Simulation summary

crystal	symmetry	case	theory	distance from the Pt atom to its nearest neighbour, O (charge -1) [Å]	displacement of the Pt atom from the lattice site (charge -1) [Å]	distance from the Pt atom to its nearest neighbour, O (charge -2) [Å]	displacement of the Pt atom from the lattice site (charge -2) [Å]	distance from the Pt atom to its nearest neighbour, O (charge -4) [Å]	displacement of the Pt atom from the lattice site (charge -4) [Å]
ordered Hf0.5Zr0.5O2	P21	Pt_Hf defect, alloy with an ordered atomic arrangement	DD-RSH-CAM	2.01	0.30	1.97	0.92	2.00	1.26